Calculated properties

Calculations on orthorhombic Ag₂Cu₄BiAsSe₈ (Amm2) with OFR2 (remark: doubtful: it includes the strain energy of another functional's geometry) yield a ΔH_mix relative to AgCu₂AsSe₄ (I4̄2m) and AgCu₂BiSe₄ (I4̄2m) of 10.08 meV per atom.